B3N2P (space group I-4m2) | DFT (PBE) | minimum optical phonon frequency ω_min at the Γ point (imaginary modes negative) 354.2 cm-1 | mean clamped-ion dielectric constant 7.386 | polarization-averaged long-wavelength refractive index 2.718
CaCu5-type YCu5 | r2SCAN meta-GGA | DOS within ~0.2 eV of E_F 0.489 states/eV per atom